Computed values

La₂NbO₅ (I4/m), neutral missing oxygen atom (next to 1 Nb), 32-atom supercell, referenced to the pure elements by r2SCAN+D3(BJ) (remark: doubtful) -> defect formation enthalpy ΔHf 4.9 eV